- Rb2Zn2Se2S in C2/m: r2SCAN+rVV10 shifted to the HSE06 gap threshold energy for direct absorption of 1 per micrometer 2.96 eV, computed absorption edge offset above E_g 0.16 eV, threshold energy for direct absorption of 10 per micrometer 3.87 eV, direct optical absorption coefficient α at λ = 589 nm 0.00 per μm, theoretical maximum power conversion efficiency of a 0.5 μm thick solar cell from direct absorption 5.3 %
- AuCr(SO4)2 in C2/m: r2SCAN+U shifted to the HSE06 gap threshold energy for direct absorption of 1 per micrometer 3.57 eV, computed absorption edge offset above E_g 0.06 eV, threshold energy for direct absorption of 10 per micrometer 3.65 eV, direct optical absorption coefficient α at λ = 589 nm 0.00 per μm, theoretical maximum power conversion efficiency of a 0.5 μm thick solar cell from direct absorption 1.0 %
- K2TbTmS4 in P2/m: r2SCAN+rVV10 shifted to the HSE06 gap (remark: 4f levels left out) threshold energy for direct absorption of 1 per micrometer 3.90 eV, computed absorption edge offset above E_g 0.69 eV, threshold energy for direct absorption of 10 per micrometer 4.01 eV, direct optical absorption coefficient α at λ = 589 nm 0.00 per μm, theoretical maximum power conversion efficiency of a 0.5 μm thick solar cell from direct absorption 0.2 %
- C14H16N2NiO6 in P21/c: r2SCAN+rVV10 shifted to the HSE06 gap threshold energy for direct absorption of 1 per micrometer 4.76 eV, computed absorption edge offset above E_g 0.60 eV, threshold energy for direct absorption of 10 per micrometer 5.39 eV, direct optical absorption coefficient α at λ = 589 nm 0.00 per μm, theoretical maximum power conversion efficiency of a 0.5 μm thick solar cell from direct absorption 0.0 %
- Ac3Al2CrO9 in P-3m1: r2SCAN+U shifted to the HSE06 gap threshold energy for direct absorption of 1 per micrometer 5.44 eV, computed absorption edge offset above E_g 0.60 eV, threshold energy for direct absorption of 10 per micrometer 6.50 eV, direct optical absorption coefficient α at λ = 589 nm 0.00 per μm, theoretical maximum power conversion efficiency of a 0.5 μm thick solar cell from direct absorption 0.0 %
- Ba3Se2Br2 in C2/m: r2SCAN+rVV10 shifted to the HSE06 gap threshold energy for direct absorption of 1 per micrometer 3.70 eV, computed absorption edge offset above E_g 0.22 eV, threshold energy for direct absorption of 10 per micrometer 4.23 eV, direct optical absorption coefficient α at λ = 589 nm 0.00 per μm, theoretical maximum power conversion efficiency of a 0.5 μm thick solar cell from direct absorption 0.5 %
- Pt2ZrO6 in P-31m: r2SCAN shifted to the HSE06 gap threshold energy for direct absorption of 1 per micrometer 3.32 eV, computed absorption edge offset above E_g 0.19 eV, threshold energy for direct absorption of 10 per micrometer 3.52 eV, direct optical absorption coefficient α at λ = 589 nm 0.00 per μm, theoretical maximum power conversion efficiency of a 0.5 μm thick solar cell from direct absorption 2.0 %
- CsNa2SbBr6 in R3: r2SCAN shifted to the HSE06 gap + SOC threshold energy for direct absorption of 1 per micrometer 3.62 eV, computed absorption edge offset above E_g 0.01 eV, threshold energy for direct absorption of 10 per micrometer 3.62 eV, direct optical absorption coefficient α at λ = 589 nm 0.00 per μm, theoretical maximum power conversion efficiency of a 0.5 μm thick solar cell from direct absorption 0.8 %
- ThNAt in P4/nmm: r2SCAN shifted to the HSE06 gap + SOC threshold energy for direct absorption of 1 per micrometer 3.32 eV, computed absorption edge offset above E_g 0.49 eV, threshold energy for direct absorption of 10 per micrometer 3.72 eV, direct optical absorption coefficient α at λ = 589 nm 0.00 per μm, theoretical maximum power conversion efficiency of a 0.5 μm thick solar cell from direct absorption 2.6 %
- RaZnH4 in Pnma: r2SCAN shifted to the HSE06 gap threshold energy for direct absorption of 1 per micrometer 4.33 eV, computed absorption edge offset above E_g 0.10 eV, threshold energy for direct absorption of 10 per micrometer 4.68 eV, direct optical absorption coefficient α at λ = 589 nm 0.00 per μm, theoretical maximum power conversion efficiency of a 0.5 μm thick solar cell from direct absorption 0.0 %
- CsAgLaBr5 in C2/c: r2SCAN+rVV10 shifted to the HSE06 gap threshold energy for direct absorption of 1 per micrometer 4.40 eV, computed absorption edge offset above E_g 0.10 eV, threshold energy for direct absorption of 10 per micrometer 4.67 eV, direct optical absorption coefficient α at λ = 589 nm 0.00 per μm, theoretical maximum power conversion efficiency of a 0.5 μm thick solar cell from direct absorption 0.0 %
- LiBaLaCl6 in P-31c: r2SCAN+rVV10 shifted to the HSE06 gap threshold energy for direct absorption of 1 per micrometer 6.65 eV, computed absorption edge offset above E_g 0.08 eV, threshold energy for direct absorption of 10 per micrometer 6.72 eV, direct optical absorption coefficient α at λ = 589 nm 0.00 per μm, theoretical maximum power conversion efficiency of a 0.5 μm thick solar cell from direct absorption 0.0 %
- Li2MnP4O12 in Pnma: r2SCAN+U shifted to the HSE06 gap threshold energy for direct absorption of 1 per micrometer 7.09 eV, computed absorption edge offset above E_g 1.35 eV, threshold energy for direct absorption of 10 per micrometer 8.48 eV, direct optical absorption coefficient α at λ = 589 nm 0.00 per μm, theoretical maximum power conversion efficiency of a 0.5 μm thick solar cell from direct absorption 0.0 %
- K2B4O5(OH)4 in Pbcn: r2SCAN shifted to the HSE06 gap threshold energy for direct absorption of 1 per micrometer 7.40 eV, computed absorption edge offset above E_g 0.37 eV, threshold energy for direct absorption of 10 per micrometer 9.19 eV, direct optical absorption coefficient α at λ = 589 nm 0.00 per μm, theoretical maximum power conversion efficiency of a 0.5 μm thick solar cell from direct absorption 0.0 %
- C3H16F7N in P63: r2SCAN+rVV10 shifted to the HSE06 gap threshold energy for direct absorption of 1 per micrometer 9.72 eV, computed absorption edge offset above E_g 0.25 eV, threshold energy for direct absorption of 10 per micrometer 10.56 eV, direct optical absorption coefficient α at λ = 589 nm 0.00 per μm, theoretical maximum power conversion efficiency of a 0.5 μm thick solar cell from direct absorption 0.0 %
- Rb2NaLiTe2 in Ibam: r2SCAN+rVV10 shifted to the HSE06 gap threshold energy for direct absorption of 1 per micrometer 3.06 eV, computed absorption edge offset above E_g 0.08 eV, threshold energy for direct absorption of 10 per micrometer 3.83 eV, direct optical absorption coefficient α at λ = 589 nm 0.00 per μm, theoretical maximum power conversion efficiency of a 0.5 μm thick solar cell from direct absorption 3.8 %
- RbBiZnO3 in P21/m: r2SCAN shifted to the HSE06 gap threshold energy for direct absorption of 1 per micrometer 3.58 eV, computed absorption edge offset above E_g 0.22 eV, threshold energy for direct absorption of 10 per micrometer 4.64 eV, direct optical absorption coefficient α at λ = 589 nm 0.00 per μm, theoretical maximum power conversion efficiency of a 0.5 μm thick solar cell from direct absorption 0.9 %
- Rb2Al2O(BO3)2 in P21/c: r2SCAN shifted to the HSE06 gap threshold energy for direct absorption of 1 per micrometer 7.07 eV, computed absorption edge offset above E_g 1.02 eV, threshold energy for direct absorption of 10 per micrometer 8.14 eV, direct optical absorption coefficient α at λ = 589 nm 0.00 per μm, theoretical maximum power conversion efficiency of a 0.5 μm thick solar cell from direct absorption 0.0 %
- Bi3TiSbO9 in P21: r2SCAN shifted to the HSE06 gap + SOC threshold energy for direct absorption of 1 per micrometer 4.20 eV, computed absorption edge offset above E_g 0.23 eV, threshold energy for direct absorption of 10 per micrometer 4.42 eV, direct optical absorption coefficient α at λ = 589 nm 0.00 per μm, theoretical maximum power conversion efficiency of a 0.5 μm thick solar cell from direct absorption 0.0 %
- Y3TaO7 in P1: r2SCAN shifted to the HSE06 gap threshold energy for direct absorption of 1 per micrometer 5.17 eV, computed absorption edge offset above E_g 0.06 eV, threshold energy for direct absorption of 10 per micrometer 5.83 eV, direct optical absorption coefficient α at λ = 589 nm 0.00 per μm, theoretical maximum power conversion efficiency of a 0.5 μm thick solar cell from direct absorption 0.0 %
- Rb2ZrBr4Cl2 in I4/mmm: r2SCAN+rVV10 shifted to the HSE06 gap threshold energy for direct absorption of 1 per micrometer 4.06 eV, computed absorption edge offset above E_g 0.29 eV, threshold energy for direct absorption of 10 per micrometer 4.19 eV, direct optical absorption coefficient α at λ = 589 nm 0.00 per μm, theoretical maximum power conversion efficiency of a 0.5 μm thick solar cell from direct absorption 0.1 %
- Cs3La2ScSe6 in C2/m: r2SCAN+rVV10 shifted to the HSE06 gap threshold energy for direct absorption of 1 per micrometer 3.11 eV, computed absorption edge offset above E_g 0.44 eV, threshold energy for direct absorption of 10 per micrometer 3.24 eV, direct optical absorption coefficient α at λ = 589 nm 0.00 per μm, theoretical maximum power conversion efficiency of a 0.5 μm thick solar cell from direct absorption 3.1 %
- KTmSiS4 in P21: r2SCAN shifted to the HSE06 gap (remark: 4f levels left out) threshold energy for direct absorption of 1 per micrometer 4.21 eV, computed absorption edge offset above E_g 0.25 eV, threshold energy for direct absorption of 10 per micrometer 4.67 eV, direct optical absorption coefficient α at λ = 589 nm 0.00 per μm, theoretical maximum power conversion efficiency of a 0.5 μm thick solar cell from direct absorption 0.0 %
- Y2Ti2SiO9 in C2/m: r2SCAN shifted to the HSE06 gap threshold energy for direct absorption of 1 per micrometer 4.42 eV, computed absorption edge offset above E_g 0.14 eV, threshold energy for direct absorption of 10 per micrometer 4.91 eV, direct optical absorption coefficient α at λ = 589 nm 0.00 per μm, theoretical maximum power conversion efficiency of a 0.5 μm thick solar cell from direct absorption 0.0 %
- C12H23PSe in P-1: r2SCAN+rVV10 shifted to the HSE06 gap threshold energy for direct absorption of 1 per micrometer 5.20 eV, computed absorption edge offset above E_g 0.12 eV, threshold energy for direct absorption of 10 per micrometer 5.85 eV, direct optical absorption coefficient α at λ = 589 nm 0.00 per μm, theoretical maximum power conversion efficiency of a 0.5 μm thick solar cell from direct absorption 0.0 %
- MnWO3Cl2 in Cmcm: r2SCAN+U shifted to the HSE06 gap threshold energy for direct absorption of 1 per micrometer 3.41 eV, computed absorption edge offset above E_g 0.06 eV, threshold energy for direct absorption of 10 per micrometer 4.09 eV, direct optical absorption coefficient α at λ = 589 nm 0.00 per μm, theoretical maximum power conversion efficiency of a 0.5 μm thick solar cell from direct absorption 1.5 %
- KTl2VO4 in Pmn21: r2SCAN+rVV10 shifted to the HSE06 gap threshold energy for direct absorption of 1 per micrometer 3.59 eV, computed absorption edge offset above E_g 0.90 eV, threshold energy for direct absorption of 10 per micrometer 3.77 eV, direct optical absorption coefficient α at λ = 589 nm 0.00 per μm, theoretical maximum power conversion efficiency of a 0.5 μm thick solar cell from direct absorption 1.0 %
- BaSrMnS3 in Pnma: r2SCAN+rVV10 shifted to the HSE06 gap threshold energy for direct absorption of 1 per micrometer 3.36 eV, computed absorption edge offset above E_g 0.42 eV, threshold energy for direct absorption of 10 per micrometer 3.77 eV, direct optical absorption coefficient α at λ = 589 nm 0.00 per μm, theoretical maximum power conversion efficiency of a 0.5 μm thick solar cell from direct absorption 1.9 %
- C34H26 in P-1: r2SCAN+rVV10 shifted to the HSE06 gap threshold energy for direct absorption of 1 per micrometer 3.12 eV, computed absorption edge offset above E_g 0.12 eV, threshold energy for direct absorption of 10 per micrometer 3.12 eV, direct optical absorption coefficient α at λ = 589 nm 0.00 per μm, theoretical maximum power conversion efficiency of a 0.5 μm thick solar cell from direct absorption 2.1 %
- nitrosyl fluoride in P212121: r2SCAN+rVV10 shifted to the HSE06 gap threshold energy for direct absorption of 1 per micrometer 5.15 eV, computed absorption edge offset above E_g 0.24 eV, threshold energy for direct absorption of 10 per micrometer 5.22 eV, direct optical absorption coefficient α at λ = 589 nm 0.00 per μm, theoretical maximum power conversion efficiency of a 0.5 μm thick solar cell from direct absorption 0.0 %
- K2LaSmS4 in P2/m: r2SCAN+rVV10 shifted to the HSE06 gap (remark: 4f levels left out) threshold energy for direct absorption of 1 per micrometer 3.61 eV, computed absorption edge offset above E_g 0.33 eV, threshold energy for direct absorption of 10 per micrometer 3.80 eV, direct optical absorption coefficient α at λ = 589 nm 0.00 per μm, theoretical maximum power conversion efficiency of a 0.5 μm thick solar cell from direct absorption 0.9 %
- Na2BeSnCl6 in R3: r2SCAN+rVV10 shifted to the HSE06 gap threshold energy for direct absorption of 1 per micrometer 4.96 eV, computed absorption edge offset above E_g 0.05 eV, threshold energy for direct absorption of 10 per micrometer 5.00 eV, direct optical absorption coefficient α at λ = 589 nm 0.00 per μm, theoretical maximum power conversion efficiency of a 0.5 μm thick solar cell from direct absorption 0.0 %